Calculated properties

With SG4, we obtain for the SnBr2 (10-11) surface (P63/m) (film thickness 8.1 Å) (remark: doubtful: it includes the strain energy of another functional's geometry) a surface formation energy of 0.07 J/m².
With r2SCAN meta-GGA, we obtain for the CuTa2O6 (001) surface (P-1) (film thickness 17.8 Å) (remark: not the ground state) a surface formation energy of 1.40 J/m².